- yttrium zirconium tantalum oxide YZrTaO6 (P-31c): r2SCAN elastic stiffness c33 170.1 GPa, elastic stiffness c44 81.38 GPa, ν_VRH 0.293, longitudinal wave speed c_L in a polycrystal 6.434 km s⁻¹, aggregate shear-wave velocity V_S 3.484 km s⁻¹, elastic Debye temperature θ_D 489.0 K
- Hf2NbC2N (Imm2): RPA@r2SCAN ΔH_f -1.18 eV/atom